uncoated rutile-phase SnO2(110), ordered monolayer of the thiol C12H23F3S (R-SH → RS* + H*, R = 12,12,12-trifluorododecyl, H* on a surface anion), areal density 3.11 nm⁻², 2-molecule supercell by r2SCAN+rVV10 on rev-vdW-DF2 geometries (remark: not checked against measurements; sensitive to the slab's thickness) -> reaction energy per molecule (from the uncoated surface and the gas, negative if favourable) -3.04 eV